Calculated properties

Nb<sub>3</sub>GaC<sub>2</sub> (niobium gallium carbide) [#194], Zn incorporated on the Ga sublattice, 1 out of 8 by PBEsol => DOS within ~0.4 eV of E<sub>F</sub> 0.310 states/eV per atom
L12 TaRh<sub>3</sub> [#221], Cr incorporated on the Ta sublattice, 1 out of 8 by HISS => DOS within ~0.4 eV of E<sub>F</sub> 0.362 states/eV per atom, spin polarization around the Fermi energy 5.53 %